DFT results

Crystal  System  Method  Remark  Result
amorphous SiO2 with 1.4 free OH per nm²  etch step (*O)2SiF2 + Cl2(g) → (*O)SiClF2 + *OCl (Cl2 breaking the Si-O back bond; once the site has reacted with 1 HF), at the Si that starts bonded to F at 1.58, F at 1.58, O at 1.59 and O at 1.61 Å, whose 1.61 Å bond breaks, 1.45 nm² cell  r2SCAN+rVV10  one patch of a glass that a learned potential made; one site of one small amorphous model; other bonds change too; the surface is metastable, as it has a lower form  Si-Cl distance at the transition state (a bond that the reaction forms) 3.31 Å; O-Cl distance at the transition state (a bond that the reaction forms) 2.08 Å; TS bond distance of the Cl–Cl bond cleaved in the reaction 2.16 angstrom; silicon–oxygen separation in the transition state for the bond that breaks 2.50 angstrom
Cl/Si0.5Ge0.5(100)-(2×1) at a coverage of one Cl on each dimer atom  etch step (*Si)SiCl3 → *SiCl + SiCl2(g) (SiCl2 leaving; once the site has reacted with 2 HCl), at the Si initially bonded to Cl at 2.04, 2.04 and 2.04 Å and to Si at 2.38 Å, breaking its 2.04 Å and 2.38 Å bonds, 1.22 nm² cell  r2SCAN+rVV10  includes the strain of a crowded layer; one random arrangement of the alloy  Si-Cl distance at the transition state (a bond that the reaction forms) 2.12 Å; silicon–chlorine separation in the transition state for the bond that breaks 2.97 angstrom; TS bond distance of the Si–Si bond cleaved in the reaction 3.00 angstrom